DFT results

## bare (110) face of tungsten, inhibitor layer of 1,3-dimethylimidazol-2-ylidene (bound by IMe → C5H7N2* + ½ H2), grafting density 0.7 molecules/nm², 1.48 nm² simulation cell
r²SCAN+rVV10 results
mean surface-adsorbate C-W bond length: 2.38 Å
mean surface-adsorbate N-W bond length: 2.16 Å
average Bader charge on each molecule's largest adsorbed fragment: -1.49 e
difference in cell dipole moment, inhibited minus uninhibited surface (positive if its positive end points outward): 0.77 e Å